DFT results

Within r2SCAN+rVV10, CaIn₂Bi₃ (C2/c, #15) is found to have a states at Fermi level with spin-orbit coupling of 0.44 per eV per atom.

Within r2SCAN, MgFeRh₄Ga₂ (P4/mmm, #123) is found to have an elastic constant (C11) of 338 GPa, an elastic constant (C12) of 116 GPa, an elastic constant (C13) of 135 GPa, an elastic constant (C33) of 307 GPa, an elastic constant (C44) of 112 GPa and an elastic constant (C66) of 85.8 GPa.